1. monoclinic HfO2 (space group P21/c), Au on Hf's site, charge -2, spin 1/2, about C1 symmetry, nucleus: Au with 4 O at 2.06 to 2.23 Å, part of the defect and with the most spin: HSE06 (remark: transition-metal guests' couplings missed their lab check; the orbital term is left out, and may be large) ¹⁹⁷Au isotropic hyperfine coupling constant -200 MHz, ¹⁹⁷Au hyperfine anisotropy parameter (A∥ − a_iso)/2 -25.9 MHz
2. Si (elemental silicon), gold at a substitutional site next to fluorine at an interstitial site (Au_Si–F_i), charge 0, spin 1, about Cs symmetry, nucleus: Au with 5 Si at 2.41 to 2.96 Å and 1 F at 2.50 Å, part of the defect, 2.41 Å from the atom with the most spin: r²SCAN on HSE06 geometries (remark: transition-metal guests' couplings missed their lab check; the ground state is unsure; the orbital term is left out, and may be large) ¹⁹⁷Au isotropic hyperfine coupling constant -76.4 MHz, ¹⁹⁷Au hyperfine anisotropy parameter (A∥ − a_iso)/2 -7.65 MHz
3. quartz (silicon(IV) oxide) (space group P3221, no. 154), substitutional gold impurity at the silicon site (Au_Si), charge -2, spin 1/2, about C1 symmetry, nucleus: Au with 4 O at 1.97 to 2.38 Å, part of the defect and with the most spin: DD-PBE0 on HSE06 geometries (remark: transition-metal guests' couplings missed their lab check; the orbital term is left out, and may be large) ¹⁹⁷Au isotropic hyperfine coupling constant 436 MHz, ¹⁹⁷Au hyperfine anisotropy parameter (A∥ − a_iso)/2 21.1 MHz
4. beta-Si3N4 (space group P63/m), interstitial Au, charge 0, spin 1/2, about C3h symmetry, nucleus: Au with 9 N at 2.54 to 2.88 Å and 3 Si at 2.70 Å, part of the defect and with the most spin: r²SCAN on HSE06 geometries (remark: transition-metal guests' couplings missed their lab check) ¹⁹⁷Au isotropic hyperfine coupling constant 2630 MHz, ¹⁹⁷Au hyperfine anisotropy parameter (A∥ − a_iso)/2 0.88 MHz